Computed values

second intermediate in the aqueous cleavage of the Si-O bond of SiF2-O in the ring SiF2O(SiH2O)2 (a cluster model of strained SiO2) by water, 3 further explicit waters, in pure water, associative path; at this point: adduct; ωB97M-V/SMD//B3LYP-D4; Si(central)–O(leaving) Wiberg index 0.54; IAO partial charge of the central Si 1.96 e; leaving-oxygen IAO charge -1.02 e